the pre-reactive complex for the silylation reaction IrCl₃ + SiHCl₃ → Ir(SiCl₃)Cl₂ + HCl in the gas phase (triplet) was studied in ωB97X-D3(BJ), where its Ir–Cl distance (bond broken in the reaction) equals 2.20 Å, its Ir-Cl Mayer bond order (bond broken by the reaction) equals 1.09, its H–Si distance (bond broken in the reaction) equals 1.96 Å, its H-Si Mayer bond order (bond broken by the reaction) equals 0.28, its separation of the iridium and silicon atoms between which the reaction forms a bond equals 2.39 Å and its Mayer bond order of the Ir–Si bond formed in the reaction equals 0.73.
Within ωB97X-D3(BJ), the pre-reactive complex for the silylation reaction IrCl₃ + SiH₂Cl₂ → Ir(SiHCl₂)Cl₂ + HCl in the gas phase (triplet) is found to have an Ir–Cl distance (bond broken in the reaction) of 2.22 Å, an Ir-Cl Mayer bond order (bond broken by the reaction) of 1.01, a H–Si distance (bond broken in the reaction) of 1.96 Å, a H-Si Mayer bond order (bond broken by the reaction) of 0.27, a separation of the iridium and silicon atoms between which the reaction forms a bond of 2.40 Å and a Mayer bond order of the Ir–Si bond formed in the reaction of 0.72.
Within ωB97X-D3(BJ), the gas-phase ligand-exchange reaction IrCl(CO)₃ + Si₂H₆ → IrH(CO)₃ + SiH₃SiH₂Cl is found to have a first reactant's reacting Ir–Cl bond length of 2.33 Å, a Mayer bond order (MBO) of the reactive Ir–Cl bond in the first reactant of 0.75, an Ir Hirshfeld charge (first reactant) of 0.00 e, a length of the silicon–hydrogen bond that reacts in the second reactant of 1.49 Å, a Si-H Mayer BO (reacting bond, reactant 2) of 0.95 and a reaction-site Si charge in the second reactant from Hirshfeld population analysis of 0.2 e.